DFT results

Compound  Space group  Method  Average volume per atom [Å³ per atom]
Hf2WAl3  R-3m  MACE-MPA-0 (machine-learned potential)  17.4
HgCd4S2Se3  Cm  PET-MAD-S 1.6 (machine-learned potential)  27.6